Within PBEsol, orthorhombic Ti3Si4 (Cmcm) is found to have a theoretical density of 4.21 g/cm3, a decomposition energy (negative if stable) of 102 meV per atom and a total DOS at the Fermi energy of 0.50 per eV per atom.
Within r²SCAN, cubic Pd16S7 (I-43m) is found to have a theoretical density of 8.82 g/cm3, a decomposition energy (negative if stable) of -3 meV per atom, a cohesive energy per atom of 4.07 eV/atom and a total DOS at the Fermi energy of 0.68 per eV per atom.
monoclinic Ge7MoTe16 (C2) was studied in r²SCANh, where its theoretical density equals 5.09 g/cm3 and its decomposition energy (negative if stable) equals 79 meV per atom.
Zr8N7 (C2/m) was studied in r²SCAN+rVV10, where its theoretical density equals 7.15 g/cm3, its decomposition energy (negative if stable) equals 1 meV per atom, its cohesive energy per atom equals 7.34 eV/atom and its total DOS at the Fermi energy equals 0.30 per eV per atom.
orthorhombic Ti3CBi (Cmcm) was studied in r²SCAN+rVV10, where its theoretical density equals 7.58 g/cm3, its decomposition energy (negative if stable) equals -21 meV per atom, its cohesive energy per atom equals 5.62 eV/atom and its total DOS at the Fermi energy equals 0.57 per eV per atom.
tetragonal HfFe4Al8 (I4/mmm) was studied in r²SCAN, where its theoretical density equals 5.64 g/cm3, its decomposition energy (negative if stable) equals -38 meV per atom, its cohesive energy per atom equals 4.49 eV/atom and its total DOS at the Fermi energy equals 0.41 per eV per atom.
Within r²SCAN+rVV10, tetragonal Pd5AgSi (P4/mmm) is found to have a theoretical density of 10.43 g/cm3, a decomposition energy (negative if stable) of 28 meV per atom, a cohesive energy per atom of 4.66 eV/atom and a total DOS at the Fermi energy of 0.35 per eV per atom.
orthorhombic Sr3In2O6 (Pmc21) was studied in r²SCAN, where its theoretical density equals 5.94 g/cm3, its decomposition energy (negative if stable) equals 61 meV per atom and its cohesive energy per atom equals 4.92 eV/atom.
Within r²SCAN, orthorhombic Ca3Ni2Ga3 (Cmcm) is found to have a theoretical density of 4.50 g/cm3, a decomposition energy (negative if stable) of 41 meV per atom, a cohesive energy per atom of 3.46 eV/atom and a total DOS at the Fermi energy of 0.47 per eV per atom.
Within r²SCAN+rVV10, orthorhombic Sc2ZrN (Immm) is found to have a theoretical density of 4.45 g/cm3, a decomposition energy (negative if stable) of 112 meV per atom, a cohesive energy per atom of 5.83 eV/atom and a total DOS at the Fermi energy of 0.77 per eV per atom.
orthorhombic Gd2TiO5 was studied in r²SCAN+rVV10, where its theoretical density equals 6.67 g/cm3, its decomposition energy (negative if stable) equals -24 meV per atom and its cohesive energy per atom equals 7.18 eV/atom.
MgHgTe2 (R3m) was studied in r²SCAN, where its theoretical density equals 5.76 g/cm3, its decomposition energy (negative if stable) equals 11 meV per atom and its cohesive energy per atom equals 2.30 eV/atom.
orthorhombic zinc germanium nitride was studied in r²SCAN, where its theoretical density equals 6.05 g/cm3, its decomposition energy (negative if stable) equals -231 meV per atom and its cohesive energy per atom equals 4.04 eV/atom.
Experiment gives CaSe (Fm-3m) a cohesive energy of 776 kJ/mol (heats of formation). Experiment gives CaSe (cubic, Fm-3m) a density of 3.8 g/cm³ (298 K). cubic calcium selenide (F-43m) was studied in r²SCAN+rVV10, where its theoretical density equals 2.84 g/cm3 and its cohesive energy per atom equals 4.45 eV/atom.
Within r²SCAN, monoclinic Ca2Mg2P3 (C2/m) is found to have a theoretical density of 2.42 g/cm3, a decomposition energy (negative if stable) of 50 meV per atom and a cohesive energy per atom of 3.68 eV/atom.
Within LDA, orthorhombic WNi2 (Immm) is found to have a theoretical density of 14.24 g/cm3, a decomposition energy (negative if stable) of 18 meV per atom and a total DOS at the Fermi energy of 0.60 per eV per atom.
tetragonal Ti8GaC4 (I4/m) was studied in r²SCAN, where its theoretical density equals 4.80 g/cm3, its decomposition energy (negative if stable) equals 54 meV per atom, its cohesive energy per atom equals 6.20 eV/atom and its total DOS at the Fermi energy equals 0.59 per eV per atom.
Within r²SCAN, orthorhombic Ba4Ti3O10 (Fmm2) is found to have a theoretical density of 5.95 g/cm3, a decomposition energy (negative if stable) of 3 meV per atom and a cohesive energy per atom of 6.33 eV/atom.
Within r²SCAN, orthorhombic Ag3Zn (Cmce) is found to have a theoretical density of 9.81 g/cm3, a decomposition energy (negative if stable) of 14 meV per atom, a cohesive energy per atom of 2.53 eV/atom and a total DOS at the Fermi energy of 0.20 per eV per atom.
Within r²SCAN, orthorhombic YFe4Ge2 (Pnnm) is found to have a theoretical density of 7.20 g/cm3, a decomposition energy (negative if stable) of 42 meV per atom, a cohesive energy per atom of 4.66 eV/atom and a total DOS at the Fermi energy of 0.47 per eV per atom.
tetragonal BeCdGe2P4 (I-4) was studied in r²SCAN, where its theoretical density equals 4.08 g/cm3, its decomposition energy (negative if stable) equals 44 meV per atom and its cohesive energy per atom equals 3.48 eV/atom.
Y3Sc2Zr3N8 (R-3m) was studied in r²SCAN, where its theoretical density equals 6.04 g/cm3, its decomposition energy (negative if stable) equals 19 meV per atom, its cohesive energy per atom equals 6.76 eV/atom and its total DOS at the Fermi energy equals 0.22 per eV per atom.
monoclinic Cs2SnBi2 (C2/m) was studied in r²SCAN+rVV10, where its theoretical density equals 6.23 g/cm3 and its cohesive energy per atom equals 2.42 eV/atom.
Within r²SCAN+U, triclinic ZnMn23F48 (P1) is found to have a theoretical density of 4.02 g/cm3 and a decomposition energy (negative if stable) of 0 meV per atom.
rhombohedral Li2Pd3Sn2 (R3m) was studied in r²SCAN+rVV10, where its theoretical density equals 8.01 g/cm3, its decomposition energy (negative if stable) equals 18 meV per atom, its cohesive energy per atom equals 3.96 eV/atom and its total DOS at the Fermi energy equals 0.26 per eV per atom.
orthorhombic Pd3Ag4 (Immm) was studied in r²SCAN, where its theoretical density equals 11.01 g/cm3, its decomposition energy (negative if stable) equals 5 meV per atom, its cohesive energy per atom equals 3.46 eV/atom and its total DOS at the Fermi energy equals 0.36 per eV per atom.
orthorhombic Mg2HgS3 (Fdd2) was studied in r²SCAN, where its theoretical density equals 4.04 g/cm3, its decomposition energy (negative if stable) equals 34 meV per atom and its cohesive energy per atom equals 3.29 eV/atom.
Within r²SCAN+U+rVV10, double perovskite Ca2NiWO6 is found to have a theoretical density of 6.11 g/cm3 and a decomposition energy (negative if stable) of -13 meV per atom.
Within r²SCAN, triclinic ordered CaZr0.5Ti0.5GeO5 (P-1) is found to have a theoretical density of 4.30 g/cm3, a decomposition energy (negative if stable) of 6 meV per atom and a cohesive energy per atom of 6.06 eV/atom.
In the lab, GeSe (Pnma) shows a cohesive energy of 642 kJ/mol, or 3.33 eV per atom (heats of formation). In the lab, GeSe (orthorhombic, Pnma) shows a density of 5.6 g/cm³ (298 K). rock-salt GeSe (Fm-3m) was studied in r²SCAN, where its theoretical density equals 5.68 g/cm3, its decomposition energy (negative if stable) equals 99 meV per atom and its cohesive energy per atom equals 3.34 eV/atom.
Within r²SCAN+rVV10, monoclinic Bi5Zr2O12 (C2/m) is found to have a theoretical density of 8.20 g/cm3, a decomposition energy (negative if stable) of 101 meV per atom, a cohesive energy per atom of 5.09 eV/atom and a total DOS at the Fermi energy of 0.09 per eV per atom.
When Th2Al (I4/mcm) is measured, the density is 9.61 g/cm³ (CuAl2 type (C16)). Within r²SCAN+rVV10, tetragonal Th2Al (I4/mcm) is found to have a theoretical density of 9.76 g/cm3, a decomposition energy (negative if stable) of -2 meV per atom, a cohesive energy per atom of 5.73 eV/atom and a total DOS at the Fermi energy of 0.95 per eV per atom.